Simulation summary

formula & space group & case & theory & remark & result & experiment \\
\hline
Rb$_2$Cd$_2$SSe$_2$ & C2/m & - & DFT-HSE06 & - & mean atomic volume 32 A^3/atom & - \\
In$_2$Bi$_2$Te$_5$ & P$\bar{3}$m1 & indium-site tin (SnIn), 1/8 substitution & HSE06+D3(BJ) & doubtful: it includes the strain energy of another functional's geometry & ΔE$_{sub}$ 0.0 eV & - \\
Tl2RuCl2Br4 & C2/m & - & r2SCAN-L & - & magnetization M 0.2 μB/atom & - \\
BaCuGe$_3$ & I4mm & - & PET-OMat-S (machine-learned potential) & - & elastic stiffness c44 38.87 GPa; ν$_{VRH}$ 0.291; polycrystalline P-wave velocity 3.886 km/s; v$_t$ (polycrystal) 2.110 km/s; Θ$_D$ (elastic) 250.7 K & - \\
La$_4$PoTe$_3$ & Pm$\bar{3}$m & polonium-site tin (SnPo), 1/4 substitution & vdW-DF2 & doubtful & ΔE$_{sub}$ 0.4 eV & - \\
CsAgSiAs2 & C2/m & neutral As vacancy, 30-atom cell, from the pure elements & PET-OMat-S+D3(BJ) (machine-learned potential) & - & formation energy 1.8 eV & - \\
HfTaNb & P3m1 & (11$\bar{2}$0)-oriented surface, 7.0 Å thin film & r2SCAN+SOC & - & density of states within about 0.2 eV of the Fermi energy 1.350 states/eV per atom & - \\
Ta$_2$WC$_3$ & I4/mmm & (001)-oriented surface, 13.2 Å thin film & DFT-PBEsol & - & surface formation energy 1.5 J/m2 & - \\
Cs$_4$ZnAs$_2$ & R$\bar{3}$m & neutral vacancy on the cesium sublattice (VCs) (4-fold site), 28-atom simulation cell, with respect to the elemental phases & rMS-RPBEl & doubtful: it includes the strain energy of another functional's geometry & formation energy 1.3 eV & - \\
Ru$_2$CuAl$_3$ & Pmma & (100)-oriented surface, 10.4 Å thin film & MS1 & - & work function 4.8 eV & - \\
Fe$_2$O$_3$ & R$\bar{3}$c & - & DFT-r2SCAN & - & magnetization M 1.3 μB/atom & Fe2O3 (γ (cubic, spinel type), Fd-3m): saturation moment per atom 0.478 μB (at saturation) \\
SrPt3 & R-3m & neutral Pt vacancy (site 2 of 3), 36-atom cell & DFT-r2SCAN & - & density of states within about 0.4 eV of the Fermi energy 0.527 states/eV per atom & - \\